Computed values

* Ba2 Bi1 Nb1 O6 in #123: SevenNet-0 (machine-learned potential) K$_{0}$ 109 GPa
* Al4PAs2Sb in Pmm2: PET-OMAD-S (machine-learned potential) K$_{0}$ 66 GPa
* L12 TiZn$_{3}$: LDA K$_{0}$ 130 GPa
* C2 Lu1 Nb1 in #166: PET-OMat-S (machine-learned potential) K$_{0}$ 208 GPa